The reaction O-H* + Y(MeCp)3 → O-Y(MeCp)2* + MeCpH (Y(MeCp)3 = tris(methylcyclopentadienyl)yttrium) at a full inhibitor layer of (dimethylamino)trimethylsilane (bound by SiMe3(NMe2) + H* → SiC3H9* + C2H7N; 2.8 per nm²) on amorphous SiO2 with 4.1 OH per nm² (1.45 nm² cell, gas at 10 Pa) was studied in transition-state theory on r²SCAN+rVV10 (remark: not checked against measurements; a product has no bond to the surface, and might desorb; a spectator ligand has slipped on or left its metal; one patch of a glass that a learned potential made; other bonds change too; the slab has a lower form; with estimated vibrations), where its base-10 logarithm of the reverse rate coefficient in s⁻¹ at 250 °C equals 7.5.

The reaction Ru(cymene)(chd·H)* + H2 → Ru(chd·H)(H2)* + cymene (with the co-reactant's H-H bond parted) on AlN(0001), with NH2 on three in four of the top Al atoms and NH3 on the rest, carrying the product of N-H* + Ru(cymene)(chd) → N-Ru(cymene)(chd·H)* (1.00 nm² cell, gas at 10 Pa) was studied in transition-state theory on rev-vdW-DF2//r²SCAN+rVV10 (remark: not checked against measurements; a lower path may exist; crowded by its periodic images; the ligand could probably leave far faster unaided; the polar slab has an unscreened field; the precursor's own reaction is doubtful; the reference surface relaxed to a lower form), where its base-10 logarithm of the reverse rate coefficient in s⁻¹ at 250 °C equals 3.5 and its log10 of the fraction of impinging molecules that react at 250 °C equals -1.8.

Tetrakis(dimethylamido)hafnium adsorbed on hydroxylated h-La$_{2}$O$_{3}$(0001) with 10.0 OH nm⁻² (1.20 nm² supercell, gas pressure 10 Pa) was studied in transition-state theory on r²SCAN+rVV10 (remark: not checked against measurements; includes a rearrangement of the surface; the slab has a lower form; the surface has many forms, and lower ones may exist), where its log10(equilibrium coverage) of the molecularly adsorbed species at 250 °C, as a fraction of sites and with reactions neglected equals -2.1.

Within transition-state theory on rev-vdW-DF2//r²SCAN+rVV10, the reaction InCp → C5H4In* + H* (by C-H scission; InCp = (cyclopentadienyl)indium) at a full inhibitor layer of aniline (bound by aniline → C6H6N* + ½ H2; 2.6 per nm²) on bare molybdenum(110) (1.54 nm² supercell, gas pressure 10 Pa) (remark: not checked against measurements; an unconfirmed saddle; assumes that the H is carried off; the inhibitors move aside, over an unknown barrier; with estimated vibrations) is found to have a log10 of the net rate per site in s⁻¹ at 150 °C, for this reaction in the absence of competing ones of -18.0, a log10 of the net rate per site in s⁻¹ at 250 °C, for this reaction in the absence of competing ones of -14.6 and a log10 of the net rate per site in s⁻¹ at 350 °C, for this reaction in the absence of competing ones of -12.3.

Trimethylgallium adsorbed on a full inhibitor layer of (dimethylamino)trimethylsilane (bound by SiMe3(NMe2) + H* → SiC3H9* + C2H7N; 2.5 per nm²), less one molecule per cell, on amorphous HfO$_{2}$ film surface with an areal OH density of 6.7/nm² (A = 1.19 nm² per cell) was studied in transition-state theory on ωB97M-V//r²SCAN+rVV10 (remark: not checked against measurements; one patch of a glass that a learned potential made; with estimated vibrations), where its Arrhenius activation energy for molecular desorption (250 °C) equals 1.11 eV, its log10(k$_{des}$/s⁻¹) for molecular desorption at 150 °C equals 6.4, its log10(k$_{des}$/s⁻¹) for molecular desorption at 250 °C equals 8.9 and its log10(k$_{des}$/s⁻¹) for molecular desorption at 350 °C equals 10.6.

Within transition-state theory on optB88-vdW//r²SCAN+rVV10, the reaction Ru(cymene)(chd) → Ru(cymene)* + chd* (Ru(cymene)(chd) = (1,3-cyclohexadiene)(p-cymene)ruthenium) at a full inhibitor layer of butanethiol (bound by BuSH → C4H9S* + ½ H2; 5.6 per nm²) on bare TiN(100) (1.78 nm² cell, gas at 10 Pa) (remark: not checked against measurements; a structure isn't fully relaxed; a surface atom is drawn up, over an unknown barrier; from a constrained structure, not a true saddle; its electronic state is in doubt; the inhibitors move aside, over an unknown barrier; the reference layer relaxed to a lower form; the top may be a constrained point on the way into the layer; with estimated vibrations) is found to have a log10 of the forward rate constant from the adsorbed state (s⁻¹) at 250 °C of -73.3.

Within transition-state theory on rev-vdW-DF2//r²SCAN+rVV10, the reaction [C6H5N]H* + Ru(EtCp)(NC4H4) → [C6H5N]Ru(NC4H4)* + EtCpH (Ru(EtCp)(NC4H4) = (ethylcyclopentadienyl)(pyrrolyl)ruthenium) at a full inhibitor layer of aniline (bound by aniline → C6H6N* + ½ H2; 5.4 per nm²), less one molecule per cell, on bare copper(111) (1.48 nm² supercell, gas pressure 10 Pa) (remark: not checked against measurements; a lower path may exist; from a constrained structure, not a true saddle; with estimated vibrations) is found to have a log10 of the forward rate constant from the adsorbed state (s⁻¹) at 250 °C of -44.2.

Within transition-state theory on r²SCAN+rVV10, the reaction [C2H6N]* + WF6 → F* + [C2H6N]WF5 at a full inhibitor layer of bis(dimethylamino)dimethylsilane (bound by SiMe2(NMe2)2 → SiC4H12N* + C2H6N*; 1.3 per nm²) on bare W(110) (1.48 nm² cell, gas at 10 Pa) (remark: not checked against measurements; other bonds change too; with estimated vibrations) is found to have a −k$_{B}$ d ln k$_{des}$/d(1/T) of the gaseous product at 400 °C of 1.63 eV, a log10 of the pre-exponential factor for product desorption in s⁻¹ at 400 °C of 19.6 and a decadic logarithm of the rate constant for release of the gaseous product from the surface in s⁻¹ at 400 °C of 7.4.

The reaction O-H* + Hf(NMe2)4 → O-Hf(NMe2)3* + HNMe2 (Hf(NMe2)4 = tetrakis(dimethylamido)hafnium) at a full inhibitor layer of bis(dimethylamino)dimethylsilane (bound by SiMe2(NMe2)2 + H* → SiC4H12N* + C2H7N; 2.8 per nm²), less one molecule per cell, on wurtzite CoO(0001) with 5.7 bridging OH per nm² (a model of cobalt's native oxide) (1.40 nm² cell) was studied in HSE06-D3(BJ)//r²SCAN+rVV10 (remark: not checked against measurements), where its reaction energy from the separated reactants to the adsorbed products equals -0.31 eV and its reaction energy from the separated reactants to the separated products equals -0.54 eV.

The reaction O-H* + Hf(NMe2)4 → O-Hf(NMe2)3* + HNMe2 (Hf(NMe2)4 = tetrakis(dimethylamido)hafnium) at a full inhibitor layer of 3-hexyne (bound by hexyne + H* → C6H11*; 2.7 per nm²), less one molecule per cell, on amorphous MoO$_{3}$, OH coverage 4.1 nm⁻² (native MoOx model) (1.46 nm² supercell, gas pressure 10 Pa) was studied in transition-state theory on r²SCAN+rVV10 (remark: not checked against measurements; a surface atom is drawn up, over an unknown barrier; from a constrained structure, not a true saddle; one patch of a glass that a learned potential made; with estimated vibrations), where its base-10 logarithm of the reverse rate coefficient in s⁻¹ at 250 °C equals 6.7 and its log10 of the fraction of impinging molecules that react at 250 °C equals 0.0.

Within transition-state theory on optB88-vdW//r²SCAN+rVV10, the reaction Ru(tmm)(CO)3 → C7H5O3Ru* + H* (by C-H scission; Ru(tmm)(CO)3 = tricarbonyl(trimethylenemethane)ruthenium) at a full inhibitor layer of diethyl sulfide (bound by Et2S → C2H5S* + C2H5*; 2.5 per nm²) on bare ruthenium(0001) (1.57 nm² supercell, gas pressure 10 Pa) (remark: not checked against measurements; from a constrained structure, not a true saddle; the inhibitors move aside, over an unknown barrier; the top may be a constrained point on the way into the layer; with estimated vibrations) is found to have a log10 of the net rate per site in s⁻¹ at 150 °C, for this reaction in the absence of competing ones of -4.6, a log10 of the net rate per site in s⁻¹ at 250 °C, for this reaction in the absence of competing ones of -3.9 and a log10 of the net rate per site in s⁻¹ at 350 °C, for this reaction in the absence of competing ones of -3.4.

The reaction N-H* + Ru(EtCp)2 → N-Ru(EtCp)* + EtCpH (Ru(EtCp)2 = bis(ethylcyclopentadienyl)ruthenium) at a full inhibitor layer of pinacolborane (bound by HBpin + H* → BC6H12O2* + H2; 1.7 per nm²), less one molecule per cell, on non-crystalline Si$_{3}$N$_{4}$ with 4.3 surface NH$_{2}$ and 4.3 surface NH per square nanometer (A = 1.16 nm² per cell) was studied in optB88-vdW//r²SCAN+rVV10 (remark: not checked against measurements; its edge-sharing tetrahedra may be unusually reactive; one patch of a glass that a learned potential made; the slab has a lower form), where its E$_{TS}$ − E(separated reactants) equals 0.86 eV, its E$_{a}$ from the adsorbed state equals 2.35 eV, its shift of the transition-state energy by the inhibitor, inhibited less uninhibited surface, each at its best site equals -0.44 eV, its reaction energy from the separated reactants to the adsorbed products equals 0.46 eV and its reaction energy from the separated reactants to the separated products equals 1.73 eV.

Within transition-state theory on optB88-vdW//r²SCAN+rVV10, tetrakis(dimethylamido)hafnium adsorbed on a full inhibitor layer of (dimethylamino)trimethylsilane (bound by SiMe3(NMe2) → SiC4H12N* + CH3*; 1.1 per nm²) on bare WC(0001), ending in W (0.88 nm² cell) (remark: not checked against measurements; with estimated vibrations) is found to have an Arrhenius activation energy for molecular desorption (250 °C) of 1.10 eV, a log10(k$_{des}$/s⁻¹) for molecular desorption at 150 °C of 5.9, a log10(k$_{des}$/s⁻¹) for molecular desorption at 250 °C of 8.5 and a log10(k$_{des}$/s⁻¹) for molecular desorption at 350 °C of 10.2.

The reaction Ru(C6H6)(chd·H)* + H2 → RuH(C6H6)* + chd·H2 on amorphous WO3 with 4.1 OH per nm² (a model of tungsten's native oxide), carrying the product of O-H* + Ru(C6H6)(chd) → O-Ru(C6H6)(chd·H)* (1.46 nm² cell, gas at 10 Pa) was studied in transition-state theory on r²SCAN+rVV10 (remark: not checked against measurements; a lower path may exist; one patch of a glass that a learned potential made; other bonds change too; with estimated vibrations), where its log10 of the net rate per site in s⁻¹ at 150 °C, for this reaction in the absence of competing ones equals -2.6, its log10 of the net rate per site in s⁻¹ at 250 °C, for this reaction in the absence of competing ones equals -1.3, its log10 of the net rate per site in s⁻¹ at 350 °C, for this reaction in the absence of competing ones equals -0.4 and its log10 of the net rate per site in s⁻¹ at 450 °C, for this reaction in the absence of competing ones equals 0.3.

Within rev-vdW-DF2//r²SCAN+rVV10, MoOF4 adsorbed on a full inhibitor layer of acetylacetone (enol) (bound by Hacac + OH* → C5H7O2* + H2O; 3.6 per nm²) on amorphous Al$_{2}$O$_{3}$ film surface with an areal OH density of 7.2/nm² (A = 1.11 nm² per cell) (remark: not checked against measurements; one patch of a glass that a learned potential made; the slab has a lower form) is found to have an energy change on adsorption of the intact molecule (negative if bound) of -0.54 eV.

Within transition-state theory on rev-vdW-DF2//r²SCAN+rVV10, HfCl4 adsorbed on a full inhibitor layer of trimethoxy(propyl)silane (bound by Si(nPr)(OMe)3 → SiC6H15O3* + ½ H2; 1.4 per nm²), less one molecule per cell, on bare cobalt(0001) (1.47 nm² supercell, gas pressure 10 Pa) (remark: not checked against measurements; the inhibitors move aside, over an unknown barrier; with estimated vibrations) is found to have a log10(equilibrium coverage) of the molecularly adsorbed species at 250 °C, as a fraction of sites and with reactions neglected of 0.0.